Computed values

formula	system	method	remark	kiz (Maxwellian, Te = 2 eV) [m³/s]	kiz (Maxwellian, Te = 3 eV) [m³/s]	kiz (Maxwellian, Te = 5 eV) [m³/s]	kiz (Maxwellian, Te = 10 eV) [m³/s]
gaseous NH3	name: ammonia	binary-encounter-Bethe (BEB) theory on G0W0 levels//ωB97X-D3(BJ)	not checked against measurements	5.8e-17	5.1e-16	3.6e-15	2e-14